Calculated properties

Q: What does HSE06 give for an Al atom (bonded to 4 O at 1.72 to 1.77 Å; 2.0 Å from the defect's centre; 1.1 Å into the amorphous Al2O3 from the interface) at an O vacancy (charge +2; 0.5 Å into the amorphous Al2O3 from the interface) in a stack of ZrO2 on Al2O3 (both amorphous) (remark: one small model of the interface; includes a wider rearrangement of the stack)?
A: The intrinsic-atomic-orbital (IAO) charge of Al (ground state) is 1.28 e.

Task: estimate the HSE06 on HSE06+D3(BJ) geometries result for an Al atom (bonded to 4 O at 1.68 to 1.84 Å; 1.7 Å from the defect's centre; 2.4 Å into the amorphous Al2O3 from the interface) at an O dangling bond (backed by two Al) (charge -1; 1.5 Å into the amorphous Al2O3 from the interface) in a stack of amorphous Al2O3 on single-layer WSe2 (remark: one small model of the interface).
Answer: intrinsic-atomic-orbital (IAO) charge of Al (ground state) 1.34 e